Simulation summary

gaseous Mo(N(CH3)2)3(SiH3); ωB97M-V//ωB97X-D3(BJ) (remark: a ground state's spin is unsure); E_S − E_T: 0.9 kJ/mol